Computed values

A neutral In vacancy (site 4 of 6) in In6AlSb7 in P1 (28-atom cell) was studied in HSE, where its calculated largest Eg near the Fermi energy equals 0.377 eV and its calculated highest occupied to lowest unoccupied eigenvalue gap equals 0.000 eV.

ordered Cd₀.₂₅Hg₀.₂₅Zn₀.₅Se in Pm, No. 6 was studied in r²SCAN, where its CBM effective mass equals 0.08 m_0.